Computed values

[DFT (r2SCAN)] In4CdMgS8 (F-43m): D_calc = 4.418 g/cm3, mean distance to the closest neighbouring atom = 2.541 Å, unit-cell parameter a = 10.86 Å, mean distance between the sulfur site and the 4 closest atoms = 2.598 Å
[r²SCAN+D3(BJ)] SnSiSSe3 (P3m1): D_calc = 4.993 g/cm3, mean distance to the closest neighbouring atom = 2.548 Å, unit-cell parameter a = 3.607 Å, c-axis lattice parameter = 12.27 Å, mean distance between the silicon site and the 6 closest atoms = 2.506 Å
[DFT (r2SCAN)] VTa2C3 (P-3m1): D_calc = 11.87 g/cm3, mean distance to the closest neighbouring atom = 2.173 Å, unit-cell parameter a = 3.107 Å, c-axis lattice parameter = 7.514 Å, mean distance between the vanadium site and the 6 closest atoms = 2.140 Å
[DFT-PBE] ZnSiTe3 (R3c): D_calc = 5.848 g/cm3, mean distance to the closest neighbouring atom = 2.712 Å, unit-cell parameter a = 7.012 Å, c-axis lattice parameter = 19.06 Å, mean distance between the tellurium site and the 4 closest atoms = 2.811 Å
[DFT (r2SCAN)] HgIn2Te4 (Ama2): D_calc = 6.132 g/cm3, mean distance to the closest neighbouring atom = 2.803 Å, unit-cell parameter a = 9.014 Å, lattice constant b = 8.974 Å, c-axis lattice parameter = 12.60 Å [expt.: HgIn2Te4 (defect chalcopyrite, I-4): density = 6.3 g/cm³ (structure assignment uncertain)]
[PBE+D3(BJ)] CuSbTe2 (Pnma): D_calc = 6.542 g/cm3, mean distance to the closest neighbouring atom = 2.622 Å, unit-cell parameter a = 6.759 Å, lattice constant b = 4.261 Å, c-axis lattice parameter = 15.53 Å, mean first-shell distance ⟨R⟩ for the Te site = 2.612 Å
[rev-vdW-DF2] MoTaS2Te2 (P3m1): D_calc = 7.394 g/cm3, mean distance to the closest neighbouring atom = 2.558 Å, unit-cell parameter a = 3.424 Å, c-axis lattice parameter = 13.19 Å, mean distance between the tantalum site and the 6 closest atoms = 2.627 Å
[DFT-PBE] Hg2ZnSTe2 (P3m1): D_calc = 6.704 g/cm3, mean distance to the closest neighbouring atom = 2.677 Å, unit-cell parameter a = 4.430 Å, c-axis lattice parameter = 10.99 Å, mean distance between the mercury site and the 4 closest atoms = 2.789 Å